DFT results

Formula, Space group, System, Functional, Computed band gap [eV]
La₄AsTe₃, R3̄m, "(101̄0) slab, 3.8 Å thin film", hybrid DFT (HSE06), 0.0